Compound & System & Functional & Remark & Occupied Kohn-Sham level of H relative to the CBM, charge state -1 [eV] \\
\hline
H interstitial in an amorphous In-Mg mixed oxide (In:Mg = 5:1 by moles of metal) & averaged over 6 sites, each with 2 In neighbours & HSE06 & a learned potential made the glass; probably too shallow; leaves out levels buried in the valence band & -1.67 \\
H interstitial in an amorphous In-Si mixed oxide (In:Si = 5:1 by moles of metal) & averaged over sites & HISS & a learned potential made the glass; leaves out levels buried in the valence band, so may be too shallow & -2.79 \\
H interstitial in an amorphous In-W mixed oxide (In:W = 5:1 by moles of metal) & averaged over 9 sites, each with 2 In neighbours & HSE06 & a learned potential made the glass; probably too shallow; leaves out levels buried in the valence band & -2.52 \\